Simulation summary

| formula | system | functional | remark | threshold recoil energy [eV] | ratio of the threshold recoil energy to the frozen-atom removal energy |
|---|---|---|---|---|---|
| bare Si(111), with adatoms and rest atoms (2×2) | recoil ejection of Si from the surface, kick along the outward normal to the Si atom, which has 3 Si-Si bonds to the surface and lies 0.70 Å below the highest atom, 1.54 nm² cell at 0 K | r2SCAN molecular dynamics | this method missed its lab check on differences between elements' cohesive energies | 7.44 | 1.14 |